| Compound | Theory | Result |
|---|---|---|
| rock-salt yttrium bismuthide | PW91 | V/N 31.7 A^3/atom |
| rock-salt sodium hydride | GW (G0W0@PBE) | calculated band gap 6.12 eV |